compound & space group & system & functional & remark & result \\
\hline
B-Ta₂O₅ & C2/c & iridium at the tantalum position & r2SCAN with HSE06 band edges & - & unpaired-electron count n_unp at a net charge of +4 0.00; unpaired-electron count n_unp at a net charge of +3 1; unpaired-electron count n_unp at a net charge of +2 2; unpaired-electron count n_unp at a net charge of +1 3; unpaired-electron count n_unp at a net charge of 0 2; unpaired-electron count n_unp at a net charge of -1 1 \\
K₃(CO₃)F & R3̄c & vacant fluorine site & r2SCAN with HSE06 band edges & - & unpaired-electron count n_unp at a net charge of +1 0.00; unpaired-electron count n_unp at a net charge of 0 1; unpaired-electron count n_unp at a net charge of -1 0.00 \\
Y3BiO3 & C2/m & interstitial Y & r2SCAN with HSE06 band edges & - & unpaired-electron count n_unp at a net charge of 0 1; unpaired-electron count n_unp at a net charge of -1 2; unpaired-electron count n_unp at a net charge of -2 1 \\
Ga₄SnSb₂Se & I4̄2m & manganese at the gallium position & r2SCAN+rVV10 with HSE06 band edges & further charges may be stable & unpaired-electron count n_unp at a net charge of 0 4; unpaired-electron count n_unp at a net charge of -1 5 \\
GeSeS & P2₁/c & vacant sulfur site & r2SCAN+rVV10 with HSE06 band edges & - & unpaired-electron count n_unp at a net charge of +2 0.00; unpaired-electron count n_unp at a net charge of 0 0.00; unpaired-electron count n_unp at a net charge of -1 1; unpaired-electron count n_unp at a net charge of -2 0.00 \\
SiO₂ & C222₁ & fluorine at the oxygen position, site 8c at 0.16 0.22 0.95 & r2SCAN with HSE06 band edges & - & unpaired-electron count n_unp at a net charge of +1 0.00; unpaired-electron count n_unp at a net charge of 0 1; unpaired-electron count n_unp at a net charge of -1 0.00 \\
sulvanite-type Cu₃VSe₄ & - & magnesium at the copper position & r2SCAN with HSE06 band edges & - & unpaired-electron count n_unp at a net charge of +1 0.00; unpaired-electron count n_unp at a net charge of 0 1 \\
NbOF₃ & Cmcm & tungsten at the niobium position & r2SCAN+rVV10 with HSE06 band edges & further charges may be stable; Its formation energy is below zero at every Fermi level, so either the crystal takes up this defect in bulk, or a competing phase that would limit it isn't listed & unpaired-electron count n_unp at a net charge of +1 0.00; unpaired-electron count n_unp at a net charge of 0 1 \\